PET-MAD-S 1.6 (machine-learned potential) gives HgZnSe2 (space group Cm) a lowest optical-branch frequency at the BZ center (negative for an imaginary mode) of 20.55 cm⁻¹.
DFT-PBEsol predicts that tetragonal AlCaPdSi2 (space group I-4m2) has a lowest optical-branch frequency at the BZ center (negative for an imaginary mode) of 96.95 cm⁻¹.
DFT-PBEsol predicts that monoclinic La2PdZn (space group P2_1/m) has a lowest optical-branch frequency at the BZ center (negative for an imaginary mode) of 41.45 cm⁻¹.
DFT-PBEsol gives orthorhombic AsGa4InSb4 (space group Imm2) a lowest optical-branch frequency at the BZ center (negative for an imaginary mode) of 45.71 cm⁻¹.
DFT-PBEsol predicts that MgHfPtZn (space group F-43m) has a lowest optical-branch frequency at the BZ center (negative for an imaginary mode) of 96.66 cm⁻¹.
DFT-PBEsol gives Hf2Au3 (space group I4/mmm) a lowest optical-branch frequency at the BZ center (negative for an imaginary mode) of 47.19 cm⁻¹.
MACE-MPA-0 (machine-learned potential) gives tetragonal Hf2MgNi2 (space group P4/mbm) a lowest optical-branch frequency at the BZ center (negative for an imaginary mode) of 57.51 cm⁻¹.
PET-OMat-S (machine-learned potential) predicts that orthorhombic Ag3AsSe4 (space group Pmn2_1) has a lowest optical-branch frequency at the BZ center (negative for an imaginary mode) of 19.64 cm⁻¹.
SevenNet-0 (machine-learned potential) gives rhombohedral CoLa2MnO6 (space group R-3) a lowest optical-branch frequency at the BZ center (negative for an imaginary mode) of 49.39 cm⁻¹.
DFT-PBEsol gives In2HfSiO7 (space group Cm) a lowest optical-branch frequency at the BZ center (negative for an imaginary mode) of 75.07 cm⁻¹.
AM05 gives orthorhombic AlInZr2 (space group Pmmm) a lowest optical-branch frequency at the BZ center (negative for an imaginary mode) of 102.1 cm⁻¹.
DFT-PBEsol gives monoclinic Mo2V (space group C2/m) a lowest optical-branch frequency at the BZ center (negative for an imaginary mode) of 189.6 cm⁻¹.